First-principles data

InGa<sub>3</sub>Al<sub>2</sub>N<sub>3</sub>AsP<sub>2</sub> [P1, triclinic]
functional: r2SCAN
average In nearest-neighbor distance: 2.174 Å

MgZrAu6 [C2/m]
functional: r2SCAN
electronic DOS in a window of about ±0.4 eV centered on the Fermi energy: 0.347 states/eV per atom

TiMoSi [Pnma, orthorhombic], (0 0 1)-oriented surface, 4.0-Å-thick slab
functional: r2SCAN
work function φ: 4.56 eV

CaCo<sub>2</sub>SiGe [I4mm, tetragonal], In<sub>Ge</sub>, 20% In doping
functional: PBEsol
electronic DOS in a window of about ±0.4 eV centered on the Fermi energy: 0.528 states/eV per atom

Co<sub>7</sub>Ge<sub>3</sub> [C2/m, monoclinic], (1 1 0)-oriented surface, 14.3-Å-thick slab
functional: PBEsol
electronic DOS in a window of about ±0.2 eV centered on the Fermi energy: 1.181 states/eV per atom
electron spin polarization in an energy window around E<sub>F</sub>: -45.59 %
max. atomic spin moment m<sub>s</sub>: 1.430 Bohr magnetons

ZrTaMo2S8 [P-6m2], neutral Mo-on-S antisite (site 2 of 4), 36-atom cell, from the pure elements
functional: PET-MAD-S 1.6 (machine-learned potential)
remark: doubtful: it includes the strain energy of another functional's geometry
defect formation energy: 3.65 eV

UPTe [I4/mmm, tetragonal]
functional: SevenNet-l3i5 (machine-learned potential)
formation enthalpy: -0.76 eV/atom

Al [R-3m], (10-10) surface, 10.7 Å film
functional: PET-OMat-S (machine-learned potential)
γ<sub>surf</sub>: 0.84 J m-2
measured: Al (fcc, Fm-3m): mean surface energy 1.085 J/m² (polycrystal)

HfTaS3Se, Nb substituting for Ta in a sheet, 1 in 6
functional: HSE06
remark: doubtful: it includes the strain energy of another functional's geometry
energy of substitution: -0.25 eV

BaCuN [P4<sub>2</sub>/mmc, tetragonal], V<sub>Cu</sub> (q = 0), 24-atom supercell, referenced to the pure elements
functional: PET-OMAD-S+D3(BJ) (machine-learned potential)
defect formation energy: 1.18 eV

Hf<sub>9</sub>In<sub>2</sub>Al [P4/mmm, tetragonal], H<sub>i</sub> (q = 0), 24-atom supercell, referenced to the pure elements
functional: PET-OMAD-S (machine-learned potential)
defect formation energy: -0.65 eV

WNi<sub>2</sub>Cu [P4/mmm, tetragonal], (1 1 0)-oriented surface, 3.8-Å-thick slab
functional: r2SCAN
γ<sub>surf</sub>: 2.56 J m-2